HSE06 gives Cr on Mg's site in MgO (space group Fm-3m) (charge +2, spin 1, about C2h symmetry, nucleus: Cr with 6 O at 1.92 to 1.99 Å, part of the defect and with the most spin) (remark: transition-metal guests' couplings missed their lab check; the orbital term is left out, and may be large) a smallest-magnitude principal value of the ⁵³Cr hyperfine tensor of 1.60 MHz, an intermediate-magnitude principal value of the ⁵³Cr hyperfine tensor of 42.1 MHz, a ⁵³Cr A-tensor principal component of largest magnitude of 42.4 MHz and a core-polarization contribution to the ⁵³Cr isotropic hyperfine constant of 57.0 MHz.

HSE06 gives Zn_Si near the a-SiO₂/a-InGaZnO₄ interface (2.3 Å into the amorphous SiO2 from interface 1, at a site bonded to 4 O) (remark: one site in one model; shallow levels aren't counted; includes a wider rearrangement of the stack) a stable charge state at the a-InGaZnO₄ VBM of 2 e and a q(EF = E_CBM), a-InGaZnO₄ of -1 e.

rev-vdW-DF2//r2SCAN+rVV10 gives the reaction O-Co(iPr-amd)* + NH3 → O-Co(NH2)* + HiPr-amd (co-reactant's ligand exchange; following O-H* + Co(iPr-amd)2 → O-Co(iPr-amd)* + HiPr-amd; the grafted Co is bonded to one O and one OH of the surface; iPr-amd = N,N'-diisopropylacetamidinato) on α-cristobalite SiO₂(101) surface with a single-silanol density of 4.9 nm⁻² (1.63 nm² cell) (remark: not checked against measurements; the reference surface isn't in its lowest form; the reference surface relaxed to a lower form) an adsorption energy before reaction (negative if bound) of -0.98 eV, a net reaction energy including product desorption, from separated reactants to separated products of 0.90 eV, a reaction energy ΔE, separated reactants → separated products, at the most favorable site found of 0.71 eV, an E(adsorbed products) − E(separated reactants), before desorption of -0.56 eV and an E_des of the gaseous product of 1.46 eV.

rev-vdW-DF2 gives H elimination from adsorbed cyclo[CH₂CH₂CHCHCHCHCHCH] to cyclo[CH₂CHCHCHCHCHCHCH]* and H* on the η2-CuAl(001) surface terminated by both Al and Cu (axes b < c < a) (remark: not checked against measurements) a ΔE_rxn (species adsorbed separately) of 0.40 eV.

r2SCAN+rVV10 gives the reaction Si-H + H2 → Si-H + H2 of one molecule with one Si-H bond in Si-rich hydrogenated amorphous silicon nitride (a-SiN:H, 13 at.% H, Si₅₂N₅₆H₁₆ supercell) (at one 1.5 Å bond picked for a low transition state, with the attacked Si bonded to 1 H, 1 N and 2 Si, and the leaving H to 1 Si, at the transition state) (remark: the glass is a bond-switching model; a higher saddle may lie on the way) an atoms-in-molecules (AIM) charge on the Si undergoing attack of 0.81 e, a Bader charge of the leaving hydrogen of -0.24 e, a net atomic charge of the molecule's attacking H from Bader analysis of -0.61 e and a Bader charge of the transferred hydrogen of 0.14 e.

RPBE//rev-vdW-DF2 gives the reaction HCOOH* → HCO* + OH* on Ru(0001) precovered with 1.3 hfac per nm² (1.59 nm² cell, hfac: hexafluoroacetylacetonate) (remark: the clean surface's cell may differ in width) a ΔΔE_TS (covered − clean, each vs. gas phase) of 0.03 eV.

rev-vdW-DF2 predicts that the elementary step H₂* → 2 H* on the Si-terminated (112) surface of tetragonal WSi₂ bearing 8.0 preadsorbed Cl per nm² (1.24 nm² cell) (remark: this method missed its lab check on clean surfaces' barriers; the layer has a lower arrangement that the search missed; the surface itself rearranges; may include a further rebuilding of the surface; the saddle is mainly another motion than the bond's breaking; it binds differently on the clean surface) has a ΔΔE_TS (covered − clean, each vs. gas phase) of 0.02 eV.

HSE06 on r2SCAN geometries predicts that rutile GeO₂ (P42/mnm) with a 6.25% Sb fraction on the Ge sublattice (2.2×10²¹ cm⁻³) (periodic array of neutral dopants, at the undoped r2SCAN lattice, no spin-orbit coupling) (remark: not checked against measurements) has an rms electron–impurity matrix element times supercell volume at momentum transfer 0.90 Å⁻¹, 1.89 eV from the band edge of 110 eV Å³.